{"formula": "NaBaSb", "sg": "P6_3/mmc, no. 194", "xc": "HSE", "calculated E_g^dir [eV]": 1.23}
{"formula": "KSiO2(OH)", "sg": "P2_1, no. 4", "xc": "HSE", "calculated E_g^dir [eV]": 6.61}
{"formula": "Tl2ThF6", "sg": "P-62m, no. 189", "xc": "HSE", "calculated E_g^dir [eV]": 4.70}
{"formula": "GdBiSc2O6", "sg": "P2_1/m, no. 11", "xc": "r²SCAN", "calculated E_g^dir [eV]": 3.86}
{"formula": "HgAuSI", "sg": "Pccm, no. 49", "xc": "r2SCAN+rVV10", "calculated E_g^dir [eV]": 1.75}
{"formula": "PbMgBr4", "sg": "I41/a", "xc": "HSE", "calculated E_g^dir [eV]": 4.62}
{"formula": "Cs2HgZnF6", "sg": "Fm-3m", "xc": "HSE", "calculated E_g^dir [eV]": 3.78, "mass per unit volume [g/cm3]": 6.24, "formation energy ΔE_cp relative to the most competing phases [meV atom⁻¹]": 6}
{"formula": "BeCl2 (beryllium chloride)", "sg": "Pn-3m, no. 224", "xc": "r2SCAN0", "calculated E_g^dir [eV]": 8.92, "mass per unit volume [g/cm3]": 1.03, "observed": "BeCl2 (α): density 1.9 g/cm³"}
{"formula": "Sr3PbH2", "sg": "Cmcm, no. 63", "xc": "r2SCANh", "calculated E_g^dir [eV]": 0.74, "mass per unit volume [g/cm3]": 4.75, "formation energy ΔE_cp relative to the most competing phases [meV atom⁻¹]": -2}
{"formula": "VOF (vanadium(III) oxyfluoride)", "sg": "Pna2_1, no. 33", "xc": "HSE", "calculated E_g^dir [eV]": 1.86}
{"formula": "SiPN3", "sg": "Pna2_1, no. 33", "xc": "HSE", "calculated E_g^dir [eV]": 5.90}
{"formula": "K2AgCuO4", "sg": "Amm2, no. 38", "xc": "HSE", "calculated E_g^dir [eV]": 3.13}
{"formula": "Ag2Zn(CO3)2", "sg": "R-3", "xc": "HSE", "calculated E_g^dir [eV]": 3.56}
{"formula": "CsPbBi", "sg": "Imm2, no. 44", "xc": "HSE", "calculated E_g^dir [eV]": 0.89}
{"formula": "trirutile-type lithium hexafluorotitanate", "xc": "GGA-PBE", "calculated E_g^dir [eV]": 4.52}
{"formula": "TlCl2", "sg": "I41/a", "xc": "HSEsol", "calculated E_g^dir [eV]": 3.39, "mass per unit volume [g/cm3]": 4.92, "formation energy ΔE_cp relative to the most competing phases [meV atom⁻¹]": -20, "observed": "density 4.64 g/cm³ (scheelite type)"}